Calculated properties

Q: What does rev-vdW-DF2 give for the band of the wag of BH2 bonded to B and N (mixed with the twist of BH2 bonded to B and N; the higher in wavenumber of 2 such; one mode per cell) at the reacting site after the step N-H* + B2H6 → N-B2H5* + H2 on β-Si3N4(0001) with 6.0 NH2 and 6.0 NH per nm² (1.5 nm² cell) (remark: not checked against measurements; the product may have lower forms)?
A: The IR band intensity per simulation cell (electric field along the surface normal) is 30 km/mol.

Task: estimate the r2SCAN+rVV10 result for the band of the Si-O stretch of OH bonded to Si (mixed with the bend of OH bonded to Si; motion of the slab's own bonds; 5 modes per cell) at the reacting site before the step O-SiMe3* + Sn(NMe2)4 → O-Sn(NMe2)3* + SiMe3(NMe2) (earlier: SiMe3(NMe2) binds at O-H and loses NMe2 as HNMe2) on (101) surface of α-cristobalite SiO$_2$ with 4.9 Q³ silanols/nm² (simulation cell of 1.6 nm²) (remark: not checked against measurements).
Answer: IR band intensity per simulation cell (electric field along the surface normal) 380 km/mol

Task: estimate the DFT (PBEsol) result for the band of the Si-Si stretch of SiH bonded to two Cl and Si (mixed with the symmetric Si-Cl stretch of Cl bonded to Si; motion of the slab's own bonds; one mode per cell) at the reacting site after the step SiH2Cl2(g) → SiHCl2* + H* (at the two atoms of one dimer (bare Si and bare Si)) on clean Si(001)-(2×1) surface (simulation cell of 2.4 nm²) (remark: not checked against measurements; the product may have lower forms; rough, from few k-points).
Answer: absolute IR intensity A per cell (E ∥ surface, both directions summed) 2.3 km/mol

Q: What does rev-vdW-DF2 give for the band of the bend of OH bonded to two Zn (mixed with the bend of OH bonded to Ga and In; the lower in wavenumber of 2 such; one mode per cell) at the reacting site after the step O-SiH2(NEt2)* + H2O → O-SiH2(OH)* + HNEt2 (earlier: SiH2(NEt2)2 binds at O-H and loses NEt2 as HNEt2) on amorphous InGaZnO4 with 6.9 OH per nm² (1.2 nm² cell) (remark: not checked against measurements; one small patch, and a learned potential made the glass; the product may have lower forms)?
A: The IR band intensity per simulation cell (electric field along the surface normal) is 7.4 km/mol.

Q: What does rev-vdW-DF2 give for the band of the antisymmetric Al-O stretch of OH bonded to two Al (mixed with the bend of OH bonded to two Al; one mode per cell) at the reacting site before the step O-H* + (O)2HfCl2* → (O)3HfCl* + HCl (earlier: HfCl4 binds at O-H and loses Cl as HCl, then the grafted group loses Cl as HCl to another O-H) on hydroxylated α-Al$_2$O$_3$(0001) surface with 15.3 bridging OH groups per nm² (simulation cell of 1.4 nm²) (remark: not checked against measurements; less sure, as it couples to atoms that were held)?
A: The IR band intensity per simulation cell (electric field along the surface normal) is 2.2 km/mol.

Task: estimate the DFT (PBEsol) result for the band of the C-C stretch of CH bonded to two C and Ru (mixed with the bend of CH bonded to two C and Ru; the higher in wavenumber of 2 such; 2 modes per cell) at the reacting site after the step O-H* + RuCp2 → O-Ru(C5H5)* + CpH on hydroxylated m-HfO$_2$($\bar{1}$11) surface (OH coverage: 2.3 nm⁻² terminal, 2.3 nm⁻² bridging) (simulation cell of 1.3 nm²) (remark: not checked against measurements; the product may have lower forms).
Answer: IR band intensity per simulation cell (electric field along the surface normal) 0.2 km/mol

Q: What does DFT (PBEsol) give for the band of the in-plane vibration of H bonded to three Ru (the higher in wavenumber of 2 such; one mode per cell) at the reacting site before the step C5H5* + H* → CpH (earlier: CpH dissociates at a bond to H) on bare Ru(0001) surface (simulation cell of 1.0 nm²) (remark: not checked against measurements)?
A: The IR band intensity per simulation cell (electric field along the surface normal) is 0.3 km/mol.

Task: estimate the r2SCAN+rVV10 result for the band of the antisymmetric deformation of GeH3 bonded to Si (2 modes per cell) at the reacting site after the step GeH4(g) → GeH3* + H* (at the two atoms of one dimer (bare Si and bare Si)) on Si$_{0.25}$Ge$_{0.75}$(001)-2×1 (clean) (simulation cell of 2.5 nm²) (remark: not checked against measurements; the product may have lower forms).
Answer: IR band intensity per simulation cell (electric field along the surface normal) 1.9 km/mol